formula	system	method	remark	isotropic ¹⁷O hyperfine constant A_iso [MHz]	uniaxial hyperfine constant b of the oxygen-17 nucleus (A∥ = a + 2b) [MHz]	electric quadrupole interaction constant eQV_zz/h of O-17 [MHz]	site spin magnetisation (Voronoi-cell integration) [electrons]
α-quartz silica	Zr-on-Si substitution next to a missing O atom, charge +1, spin 1/2, about C1 symmetry, nucleus: O with 2 Si at 1.60 to 1.61 Å, 3.83 Å from the atom with the most spin	DD-PBE0 on HSE06 geometries	this charge is never the stable one	-2.75	-0.61	-5.43	0.003